Relaxed structures from a DFT study of these cases:
- MoF6 adsorbed on a full inhibitor layer of butylphosphonic acid (bound by BuPO3H2 → PC4H10O3* + ½ H2; 5.9 per nm²) on bare Mo(110)
- the reaction MoF6 → MoF4* + F* + F* at a full inhibitor layer of butylphosphonic acid (bound by BuPO3H2 → PC4H10O3* + ½ H2; 5.9 per nm²) on bare Mo(110)
- the reaction [C4H9O3P]H* + MoF6 → [C4H9O3P]MoF5* + HF at a full inhibitor layer of butylphosphonic acid (bound by BuPO3H2 → PC4H10O3* + ½ H2; 5.9 per nm²) on bare Mo(110)
- the reaction MoF6 → MoF5* + F* at a full inhibitor layer of butylphosphonic acid (bound by BuPO3H2 → PC4H10O3* + ½ H2; 5.9 per nm²) on bare Mo(110)
- MoF6 adsorbed on a full inhibitor layer of butylphosphonic acid (bound by BuPO3H2 → PC4H10O3* + ½ H2; 5.9 per nm²), less one molecule per cell, on bare Mo(110)
- the reaction [C4H9O3P]H* + MoF6 → [C4H9O3P]MoF5* + HF at a full inhibitor layer of butylphosphonic acid (bound by BuPO3H2 → PC4H10O3* + ½ H2; 5.9 per nm²), less one molecule per cell, on bare Mo(110)
- the reaction MoF6 → MoF4* + F* + F* at a full inhibitor layer of butylphosphonic acid (bound by BuPO3H2 → PC4H10O3* + ½ H2; 5.9 per nm²), less one molecule per cell, on bare Mo(110)

They can include metastable forms and reference structures, such as a clean host or a free molecule. Learned potentials proposed many of the starting structures, and made any amorphous part.

A slab (C36F6H90Mo89O27P9), relaxed in r2SCAN+rVV10 with the first 44 atoms held:
257
Lattice="12.9631 0 0 -6.1003 11.8623 0 0 0 32.5" pbc="T T F"
Mo 6.482 0 6
Mo 9.15 0.539 6
Mo 11.819 1.078 6
Mo 1.525 1.618 6
Mo 4.194 2.157 6
Mo 6.863 2.696 6
Mo 9.532 3.235 6
Mo -0.762 3.774 6
Mo 1.906 4.314 6
Mo 4.575 4.853 6
Mo 7.244 5.392 6
Mo -3.05 5.931 6
Mo -0.381 6.47 6
Mo 2.288 7.01 6
Mo 4.957 7.549 6
Mo 7.625 8.088 6
Mo -2.669 8.627 6
Mo 0 9.166 6
Mo 2.669 9.706 6
Mo 5.338 10.245 6
Mo -4.957 10.784 6
Mo -2.288 11.323 6
Mo 0 0 8.223
Mo 2.669 0.539 8.223
Mo 5.338 1.078 8.223
Mo 8.007 1.618 8.223
Mo 10.676 2.157 8.223
Mo 0.381 2.696 8.223
Mo 3.05 3.235 8.223
Mo 5.719 3.774 8.223
Mo 8.388 4.314 8.223
Mo -1.906 4.853 8.223
Mo 0.763 5.392 8.223
Mo 3.431 5.931 8.223
Mo 6.1 6.47 8.223
Mo 8.769 7.01 8.223
Mo -1.525 7.549 8.223
Mo 1.144 8.088 8.223
Mo 3.813 8.627 8.223
Mo 6.482 9.166 8.223
Mo -3.813 9.706 8.223
Mo -1.144 10.245 8.223
Mo 1.525 10.784 8.223
Mo 4.194 11.323 8.223
Mo 6.866 2.696 10.449
Mo 4.544 4.848 10.434
Mo 7.248 5.375 10.414
Mo -0.389 6.468 10.436
Mo 2.279 6.984 10.441
Mo 4.956 7.544 10.44
Mo 7.634 8.099 10.437
Mo 2.674 9.725 10.44
Mo 5.352 10.253 10.441
Mo -2.284 11.344 10.432
Mo 6.51 0.026 10.454
Mo 9.14 0.536 10.465
Mo 11.825 1.084 10.481
Mo 1.503 1.623 10.509
Mo 4.19 2.146 10.452
Mo 9.529 3.24 10.479
Mo -0.753 3.775 10.464
Mo 1.89 4.292 10.512
Mo -3.036 5.939 10.477
Mo -2.649 8.626 10.471
Mo 0.016 9.179 10.461
Mo -4.975 10.793 10.453
Mo 10.669 2.163 12.543
Mo 5.705 3.799 12.523
Mo 6.057 6.468 12.513
Mo 8.801 6.958 12.519
Mo 1.126 8.079 12.51
Mo 3.813 8.599 12.473
Mo -1.023 10.293 12.509
Mo 2.665 0.583 12.636
Mo 5.326 1.065 12.62
Mo 3.048 3.236 12.645
Mo -1.825 4.82 12.618
Mo 0.706 5.389 12.59
Mo -3.921 9.838 12.596
Mo 4.184 11.303 12.591
Mo 12.916 0.025 12.706
Mo 8.037 1.629 12.702
Mo 8.4 4.351 12.653
Mo 3.444 5.91 12.709
Mo -1.398 7.561 12.738
Mo 6.472 9.105 12.725
Mo 1.567 10.818 12.741
Mo 0.32 2.658 12.815
F -3.235 8.28 13.932
O 8.998 5.733 14.324
F -2.969 10.678 14.294
O 6 7.719 14.416
O -0.957 9.051 14.377
O 1.486 9.294 14.443
F 6.557 10.341 14.415
O 8.051 3.312 14.517
O 3.121 4.638 14.504
O 3.588 7.361 14.473
O 7.95 0.448 14.566
O -0.134 1.118 14.597
O 2.779 1.542 14.578
O 5.578 3.584 14.606
O 0.696 4.098 14.634
O 4.143 11.389 14.732
O 5.151 0.904 14.797
O -1.959 4.45 14.915
H 2.229 6.928 15.076
H 7.479 5.953 15.2
H 4.366 10.1 15.236
P 1.827 4.831 15.349
O 1.436 6.359 15.322
P 4.781 7.855 15.349
P 0.206 9.407 15.319
Mo -4.549 9.535 15.277
H -0.278 11.621 15.321
P 6.879 3.814 15.357
P -2.837 5.586 15.391
O -1.896 6.853 15.409
P 9.177 0.337 15.502
P 3.905 1.337 15.615
H 4.46 3.348 15.617
O 6.85 5.349 15.657
F 8.26 7.615 15.682
H -2.305 7.694 15.736
O 9.745 1.728 15.821
O 4.435 9.263 15.832
O 0.047 10.821 15.891
O -4.666 11.427 15.873
P 0.364 0.658 15.995
O 4.115 2.716 16.31
F -2.937 9.183 16.362
H -1.113 4.108 16.454
F 7.033 9.341 16.582
O 0.958 1.893 16.697
H -0.081 7.45 16.653
H 10.063 2.044 16.791
C 0.324 8.442 16.835
H 2.281 10.37 16.783
H 5.625 10.954 16.758
H 6.543 2.053 16.885
H 8.348 5.551 16.905
H 4.529 6.05 16.909
C 5.012 7.029 16.927
C 6.961 3.058 16.974
C 9.416 5.464 17.039
H 6.083 6.844 16.98
H 1.398 8.297 17.002
H -2.803 11.271 16.973
C 2.756 11.315 17.041
C 3.856 0.326 17.114
H 8.032 2.932 17.148
C 2.209 4.52 17.085
H 3.297 4.513 17.095
H 4.9 0.019 17.204
C 6.083 11.835 17.19
H 1.932 3.5 17.311
H 11.426 0.711 17.436
O -0.911 4.331 17.395
H 9.601 4.458 17.414
H 3.757 11.045 17.381
H -3.074 7.512 17.579
H 0.506 2.103 17.668
H -1.387 9.191 17.934
H 7.071 0.243 17.983
O 10.399 2.51 18.037
C 6.351 3.825 18.149
H 5.263 3.873 18.053
H 6.712 4.855 18.146
H 0.691 5.694 18.114
H 2.288 6.418 18.116
C -3.154 6.538 18.056
C 4.612 7.864 18.147
H 3.563 8.178 18.102
H 5.208 8.78 18.135
C -0.309 9.085 18.074
C 8.14 0.147 18.197
C 1.751 5.468 18.192
H 0.082 10.095 18.209
H 8.54 1.152 18.334
H 7.354 10.489 18.31
C 3.485 1.045 18.412
H 2.481 1.465 18.369
P -1.324 3.259 18.496
H -2.183 6.314 18.499
C 6.855 11.443 18.472
H 4.163 1.889 18.569
H 7.814 7.007 18.603
H 0.765 0.311 18.705
O -0.103 2.425 18.811
C 8.717 6.652 19.114
H -0.471 7.269 19.21
C -0.016 8.258 19.32
H 5.902 6.731 19.431
C 4.871 7.097 19.437
H 1.063 8.078 19.388
H 1.845 10.221 19.393
H 6.355 2.131 19.465
H 7.813 3.094 19.539
C 6.719 3.163 19.472
H 3.103 4.468 19.533
C 2.055 4.792 19.534
H 8.472 5.663 19.521
H 4.24 6.205 19.462
H 5.228 10.522 19.523
H -3.255 11.164 19.501
C 2.251 11.232 19.495
C 3.591 0.099 19.601
H 1.467 3.873 19.593
H 3.324 11.109 19.648
H -1.532 11.465 19.586
C 5.933 11.345 19.677
H 11.44 0.399 19.753
H 10.291 4.716 19.796
H -3.688 8.604 19.85
C -1.753 4.16 19.982
H -0.964 4.884 20.204
C -3.9 7.606 20.244
H 6.679 0.194 20.628
H 5.081 3.968 20.649
C -0.501 8.908 20.607
H -1.567 9.133 20.56
C 7.76 0.054 20.72
C 6.171 3.887 20.692
H 2.371 6.576 20.745
C 4.649 7.938 20.686
H 3.671 8.429 20.669
H 6.572 4.901 20.767
C 1.792 5.651 20.762
H 0.74 5.935 20.838
H -3.016 7.267 20.791
H 5.405 8.72 20.768
H 0.022 9.846 20.797
C 3.406 0.832 20.922
H 8.207 1.04 20.866
H 2.461 1.382 20.93
H 10.293 2.419 20.864
H 7.341 10.242 20.91
H 8.241 7.695 20.958
C 6.705 11.13 20.97
H 4.208 1.56 21.077
H 0.491 0.123 21.17
C 10.999 3.205 21.159
H -1.023 2.699 21.396
H -0.333 8.256 21.467
H 6.429 3.357 21.612
H 4.7 7.328 21.59
H 1.841 11.33 21.623
H 2.055 5.112 21.675
H 3.405 0.146 21.771
H 6.037 11.007 21.827
H 9.527 4.433 22.128
C 10.462 3.922 22.391
H -1.797 4.708 22.687
H 9.495 2.201 23.282
C 10.222 2.971 23.554
H 11.146 2.464 23.84
H 9.841 3.495 24.432

A slab (C36F6H90Mo89O27P9), relaxed in r2SCAN+rVV10 with the first 44 atoms held:
257
Lattice="12.9631 0 0 -6.1003 11.8623 0 0 0 32.5" pbc="T T F"
Mo 6.482 0 6
Mo 9.15 0.539 6
Mo 11.819 1.078 6
Mo 1.525 1.618 6
Mo 4.194 2.157 6
Mo 6.863 2.696 6
Mo 9.532 3.235 6
Mo -0.762 3.774 6
Mo 1.906 4.314 6
Mo 4.575 4.853 6
Mo 7.244 5.392 6
Mo -3.05 5.931 6
Mo -0.381 6.47 6
Mo 2.288 7.01 6
Mo 4.957 7.549 6
Mo 7.625 8.088 6
Mo -2.669 8.627 6
Mo 0 9.166 6
Mo 2.669 9.706 6
Mo 5.338 10.245 6
Mo -4.957 10.784 6
Mo -2.288 11.323 6
Mo 0 0 8.223
Mo 2.669 0.539 8.223
Mo 5.338 1.078 8.223
Mo 8.007 1.618 8.223
Mo 10.676 2.157 8.223
Mo 0.381 2.696 8.223
Mo 3.05 3.235 8.223
Mo 5.719 3.774 8.223
Mo 8.388 4.314 8.223
Mo -1.906 4.853 8.223
Mo 0.763 5.392 8.223
Mo 3.431 5.931 8.223
Mo 6.1 6.47 8.223
Mo 8.769 7.01 8.223
Mo -1.525 7.549 8.223
Mo 1.144 8.088 8.223
Mo 3.813 8.627 8.223
Mo 6.482 9.166 8.223
Mo -3.813 9.706 8.223
Mo -1.144 10.245 8.223
Mo 1.525 10.784 8.223
Mo 4.194 11.323 8.223
Mo 11.804 1.072 10.441
Mo 1.507 1.622 10.442
Mo -0.75 3.781 10.441
Mo 4.571 4.847 10.44
Mo -0.374 6.483 10.447
Mo 2.285 6.996 10.438
Mo 4.948 7.53 10.449
Mo 7.611 8.096 10.43
Mo 6.503 0.022 10.477
Mo 9.126 0.525 10.476
Mo 4.195 2.168 10.455
Mo 6.886 2.711 10.479
Mo 9.532 3.225 10.485
Mo 1.901 4.321 10.462
Mo 7.26 5.379 10.453
Mo -3.032 5.95 10.46
Mo -2.657 8.647 10.462
Mo 0.008 9.17 10.455
Mo 2.658 9.71 10.454
Mo 5.334 10.235 10.463
Mo -4.954 10.775 10.479
Mo -2.282 11.338 10.451
Mo -1.867 4.854 12.536
Mo 8.835 7.02 12.518
Mo 12.934 0.048 12.643
Mo 2.634 0.616 12.614
Mo 5.373 1.166 12.598
Mo 10.684 2.144 12.567
Mo 0.35 2.661 12.554
Mo 3.055 3.182 12.585
Mo 5.693 3.826 12.597
Mo 6.057 6.494 12.554
Mo 1.141 8.082 12.565
Mo 3.786 8.588 12.589
Mo 6.464 9.12 12.615
Mo -3.82 9.652 12.602
Mo -1.107 10.244 12.574
Mo 4.186 11.292 12.559
Mo 8.468 4.331 12.707
Mo 0.814 5.345 12.657
Mo 3.422 5.887 12.651
Mo -1.456 7.559 12.74
Mo 8.073 1.653 12.766
Mo 1.457 10.764 12.763
F -2.809 10.953 13.985
F 6.89 10.509 14.319
O -0.36 1.472 14.445
O -1.577 6.137 14.389
O 6.204 7.653 14.446
O -1.267 8.98 14.448
O 7.965 0.186 14.478
O 2.755 1.788 14.455
O 8.916 5.954 14.458
O 1.18 9.302 14.495
O 8.072 3.25 14.559
F -4.273 9.013 14.633
O 5.761 4.09 14.715
O 3.381 5.382 14.741
O 5.151 1.172 14.754
O 3.809 8.369 14.774
O 4.22 11.319 14.774
O 0.904 4.913 14.877
P -2.767 5.961 15.348
H 2.589 7.662 15.333
H 4.76 10.62 15.279
H -0.425 11.635 15.28
P -0.106 9.405 15.364
P 3.894 1.674 15.502
H 4.513 3.74 15.5
P 7.016 3.781 15.541
P 5.162 8.155 15.478
P 9.085 0.161 15.563
H 0.846 3.377 15.616
P 2.105 5.562 15.571
H 7.661 5.819 15.594
O 1.878 7.091 15.768
P 0.164 1.299 15.901
H -1.468 4.129 15.899
O -0.27 10.854 15.89
O 1.111 0.113 16.025
O 5.59 9.532 16.039
O 9.417 1.506 16.053
O 4.055 3.091 16.117
H 9.818 3.688 16.056
O 7.417 5.124 16.248
Mo 7.699 9.916 16.191
O 0.857 2.65 16.293
C 10.536 4.472 16.302
O -2.836 7.144 16.341
H -3.741 7.575 16.496
H 2.241 9.962 16.537
H 4.629 6.129 16.609
H 6.395 1.807 16.717
H -0.436 7.501 16.684
H -2.77 11.595 16.748
F 7.829 7.999 16.769
C 5.102 7.068 16.892
C -0.084 8.505 16.92
F -3.499 9.944 16.893
C 2.722 10.863 16.913
H 11.458 0.11 17.013
C 3.755 0.701 16.985
C 6.869 2.748 16.992
H 11.132 1.824 17.081
H 6.15 6.841 17.075
H 4.807 0.502 17.218
C 11.918 1.083 17.189
H 7.914 2.491 17.189
H 0.955 8.399 17.226
H 3.739 10.555 17.186
H 2.528 3.936 17.281
C 2.273 4.987 17.266
H 3.143 5.529 17.644
H -1.934 9.269 17.732
C -2.299 4.688 17.818
H 0.475 6.098 17.78
H 1.004 11.677 17.946
H 2.104 1.651 18.046
H -1.622 5.522 18.007
F 7.146 10.199 17.977
H 5.173 3.573 18.068
H 8.824 5.776 18.145
H 3.437 7.784 18.107
C -0.908 9.118 18.051
C 3.119 1.306 18.234
C 6.238 3.4 18.228
H -1.809 3.803 18.24
H 0.418 4.388 18.167
C 1.065 5.267 18.165
C 4.531 7.719 18.155
H 4.909 8.743 18.222
C 2.051 11.439 18.154
H -0.51 10.105 18.302
H 8.645 0.518 18.415
H 8.722 4.052 18.427
H 6.688 4.38 18.395
H 3.691 2.185 18.548
C -0.466 1.076 18.61
C 9.362 4.924 18.565
H 0.41 0.43 18.655
H -0.167 2.082 18.916
H -1.246 7.234 19.012
H 1.639 9.541 19.086
H -3.631 11.302 19.076
H 4.874 11.522 19.104
H 5.937 1.575 19.336
C -0.893 8.232 19.29
C 2.144 10.48 19.335
C 3.122 0.273 19.357
H 4.589 5.948 19.4
H 6.065 6.89 19.39
C 4.972 6.974 19.412
H -1.972 11.707 19.438
C 6.447 2.536 19.467
H 3.195 10.22 19.503
C 11.444 0.529 19.575
H 7.514 2.3 19.565
H 3.174 4.228 19.607
C 1.489 5.601 19.593
H 2.056 6.539 19.579
H 10.656 1.28 19.717
H 0.133 8.1 19.652
C 9.582 5.144 20.055
H -2.806 8.884 20.075
C 2.324 4.504 20.233
H 0.595 5.781 20.197
H -2.78 6.049 20.21
H 1.725 3.603 20.38
C -1.769 8.783 20.407
H 10.106 4.289 20.488
H 0.504 11.329 20.479
H 1.71 1.296 20.647
H 8.636 5.285 20.582
C 1.558 11.066 20.61
C 2.705 0.849 20.701
C 5.96 3.213 20.739
H 4.897 3.45 20.678
C 4.544 7.683 20.69
H 3.458 7.798 20.741
H 4.984 8.683 20.739
H -1.428 9.772 20.724
H 6.656 11.173 20.781
H 8.193 0.115 20.89
C 12.014 0.102 20.919
H 6.495 4.151 20.911
H 3.402 1.626 21.029
O -0.682 3.385 21.042
H 2.751 4.833 21.189
H -1.751 8.137 21.289
H -0.467 0.942 21.418
H 1.626 10.365 21.445
H 2.678 0.076 21.473
H 6.11 2.575 21.612
H 4.864 7.134 21.578
H 5.128 11.579 21.577
H -1.846 5.531 21.85
H 9.912 2.153 22.249
P -0.669 3.846 22.441
H 1.445 4.173 22.435
O -1.303 5.305 22.618
H 7.642 1.069 22.949
O 0.77 3.987 23.102
H 9.453 3.548 23.214
C 9.974 2.584 23.255
C 11.441 2.808 23.621
H 11.979 1.856 23.656
C 7.789 1.497 23.943
H 7.271 2.459 23.969
H 9.766 0.694 24.251
C 9.269 1.67 24.25
H -1.43 3.271 24.608
H 7.304 0.838 24.664
H 9.392 2.077 25.26

A slab (C36F6H90Mo89O27P9, net moment 2.1 μB), relaxed in r2SCAN+rVV10 with the first 44 atoms held:
257
Lattice="12.9631 0 0 -6.1003 11.8623 0 0 0 32.5" pbc="T T F"
Mo 6.482 0 6
Mo 9.15 0.539 6
Mo 11.819 1.078 6
Mo 1.525 1.618 6
Mo 4.194 2.157 6
Mo 6.863 2.696 6
Mo 9.532 3.235 6
Mo -0.762 3.774 6
Mo 1.906 4.314 6
Mo 4.575 4.853 6
Mo 7.244 5.392 6
Mo -3.05 5.931 6
Mo -0.381 6.47 6
Mo 2.288 7.01 6
Mo 4.957 7.549 6
Mo 7.625 8.088 6
Mo -2.669 8.627 6
Mo 0 9.166 6
Mo 2.669 9.706 6
Mo 5.338 10.245 6
Mo -4.957 10.784 6
Mo -2.288 11.323 6
Mo 0 0 8.223
Mo 2.669 0.539 8.223
Mo 5.338 1.078 8.223
Mo 8.007 1.618 8.223
Mo 10.676 2.157 8.223
Mo 0.381 2.696 8.223
Mo 3.05 3.235 8.223
Mo 5.719 3.774 8.223
Mo 8.388 4.314 8.223
Mo -1.906 4.853 8.223
Mo 0.763 5.392 8.223
Mo 3.431 5.931 8.223
Mo 6.1 6.47 8.223
Mo 8.769 7.01 8.223
Mo -1.525 7.549 8.223
Mo 1.144 8.088 8.223
Mo 3.813 8.627 8.223
Mo 6.482 9.166 8.223
Mo -3.813 9.706 8.223
Mo -1.144 10.245 8.223
Mo 1.525 10.784 8.223
Mo 4.194 11.323 8.223
Mo 6.505 0.024 10.411
Mo 9.148 0.55 10.438
Mo 6.866 2.705 10.443
Mo 7.259 5.383 10.446
Mo -0.392 6.446 10.448
Mo 2.279 6.98 10.435
Mo 4.959 7.543 10.434
Mo 7.609 8.097 10.422
Mo 0.01 9.169 10.433
Mo 2.683 9.727 10.429
Mo 5.355 10.255 10.431
Mo -4.979 10.801 10.446
Mo -2.285 11.335 10.433
Mo 11.823 1.086 10.482
Mo 1.511 1.622 10.517
Mo 4.193 2.156 10.469
Mo 9.538 3.255 10.494
Mo -0.751 3.765 10.463
Mo 1.9 4.286 10.519
Mo 4.553 4.852 10.463
Mo -3.054 5.949 10.521
Mo -2.665 8.625 10.463
Mo 1.13 8.059 12.516
Mo 3.841 8.605 12.454
Mo -1.018 10.297 12.483
Mo 2.664 0.576 12.639
Mo 5.358 1.051 12.603
Mo 8.006 1.582 12.638
Mo 10.668 2.181 12.56
Mo 5.757 3.795 12.58
Mo 0.738 5.375 12.588
Mo 6.085 6.502 12.553
Mo 8.615 7.094 12.648
Mo -3.962 9.765 12.578
Mo 1.59 10.733 12.593
Mo 4.126 11.364 12.617
Mo 12.888 0.038 12.701
Mo 3.089 3.181 12.694
Mo 8.403 4.291 12.714
Mo -1.815 4.756 12.746
Mo 3.446 5.916 12.709
Mo -1.278 7.557 12.671
Mo 6.434 9.189 12.711
Mo 0.306 2.682 12.809
F -2.962 8.262 13.726
O 9.604 5.735 13.989
F -3.177 10.745 14.257
O 5.839 7.895 14.43
O -0.95 9.316 14.443
O 1.522 9.37 14.363
O 3.216 4.674 14.496
O 3.477 7.438 14.458
F 6.433 10.429 14.493
O -0.141 1.164 14.582
O 2.797 1.629 14.554
O 0.825 4.042 14.562
O 5.151 0.908 14.72
O 7.918 1.104 14.734
O 5.739 3.702 14.68
O 3.859 11.508 14.712
O 8.237 3.837 14.798
F 8.226 7.534 15.01
O -1.66 4.537 15.137
H 2.185 6.924 15.067
H 4.102 10.238 15.249
P 1.904 4.806 15.326
O 1.429 6.308 15.333
H 7.293 6.439 15.342
P 0.291 9.578 15.294
Mo -4.732 9.661 15.343
H -0.124 11.769 15.305
P -2.589 5.693 15.394
P 4.62 7.998 15.367
P 9.14 0.685 15.539
P 6.946 4.171 15.494
O -1.741 7.011 15.461
P 3.94 1.364 15.567
H 4.704 3.31 15.595
O 6.707 5.699 15.701
H -2.241 7.838 15.714
O 10.07 1.895 15.776
O 4.236 9.402 15.838
O 0.293 11.008 15.86
P 0.271 0.744 16.023
O -4.705 11.57 15.993
O 4.235 2.711 16.274
F -3.095 9.131 16.32
H 0.146 7.581 16.576
O 0.721 2.035 16.738
H -1.06 4.259 16.739
H 8.402 5.819 16.689
F 7.027 8.986 16.699
H 5.503 11.002 16.71
H 10.169 2.261 16.763
C 0.455 8.601 16.784
H 2.317 10.726 16.848
H -2.684 11.208 16.82
C 9.438 5.642 16.925
H 4.253 6.225 16.928
C 3.88 0.305 17.019
H 6.567 2.403 16.971
C 4.779 7.181 16.962
H 1.535 8.561 16.975
C 6.951 3.413 17.114
H 3.356 4.449 17.073
C 2.269 4.474 17.055
H 5.83 6.944 17.066
C 2.715 11.703 17.111
C 12.081 -0.001 17.172
H 4.946 0.104 17.156
H 1.971 3.457 17.278
H 9.519 4.612 17.276
H 11.342 0.742 17.449
H 8.009 3.302 17.364
H 3.713 11.507 17.495
H -3.031 7.635 17.638
H 0.324 2.159 17.735
O -0.975 4.469 17.703
H -1.346 9.212 17.822
H 6.937 0.487 17.979
H 0.744 5.682 18.027
C -3.167 6.634 18.039
C -0.27 9.162 18.009
O 10.278 2.652 18.101
H 5.152 4.116 18.098
C 1.794 5.438 18.141
H 2.349 6.377 18.081
H 3.323 8.313 18.147
H 4.951 8.961 18.132
C 7.999 0.461 18.242
H 2.351 1.32 18.187
C 4.381 8.032 18.171
H 0.058 10.187 18.195
C 3.375 0.968 18.299
C 6.234 4.122 18.261
H 6.54 5.168 18.297
H 7.202 10.449 18.268
H 8.324 1.483 18.424
C 6.738 11.419 18.445
H 3.983 1.854 18.505
H -2.236 6.342 18.524
H 7.763 7.068 18.505
H 0.673 0.257 18.689
P -1.446 3.309 18.685
O -0.262 2.408 18.949
C 8.645 6.697 19.04
H -0.388 7.298 19.06
C 0.013 8.301 19.233
H 1.097 8.17 19.337
H 8.396 5.689 19.394
H 1.831 10.476 19.365
H -3.36 11.068 19.36
C 3.462 0.022 19.489
H 1.444 3.835 19.513
C 2.026 4.759 19.493
H 4.172 6.329 19.469
H 5.762 7.047 19.477
C 4.695 7.289 19.464
H 5.048 10.579 19.473
H -1.649 11.413 19.51
C 2.101 11.525 19.53
H 6.179 2.418 19.561
C 6.553 3.447 19.59
H 3.077 4.449 19.557
C 5.809 11.345 19.647
H 11.383 0.436 19.746
H 7.643 3.365 19.689
H 3.167 11.525 19.769
H -3.83 8.623 19.889
H 10.222 4.8 19.991
C -1.922 4.113 20.212
C 8.927 7.603 20.226
H -1.629 9.043 20.438
H 6.355 0.254 20.528
C -0.555 8.873 20.522
H -1.082 4.706 20.585
C 7.431 0.221 20.719
C 1.672 5.61 20.703
H 0.625 5.917 20.676
C 4.346 8.08 20.718
H 3.321 8.461 20.679
C 3.211 0.756 20.798
H 2.255 1.288 20.766
H 9.868 2.402 20.802
H 4.897 4.246 20.752
C 5.986 4.164 20.806
H 2.269 6.521 20.752
H -3.17 7.256 20.796
H 5.007 8.937 20.839
H -0.089 9.829 20.767
H 7.753 1.24 20.946
H 6.387 5.177 20.891
H 8.073 7.644 20.906
H 7.139 10.123 20.856
C 6.564 11.051 20.934
H 3.992 1.501 20.978
H -5.695 11.856 21.151
C 10.592 3.089 21.257
H -0.387 8.197 21.364
H 11.447 2.476 21.561
H 1.833 5.055 21.63
H 4.437 7.461 21.613
H 1.492 11.477 21.613
H 3.192 0.075 21.652
H 6.232 3.629 21.726
H 5.89 10.957 21.789
H 9.1 4.35 22.147
C 9.958 3.75 22.475
H -2.292 4.455 22.916
H 8.784 2.039 23.102
C 9.513 2.738 23.521
H 10.36 2.151 23.882
H 9.052 3.225 24.382
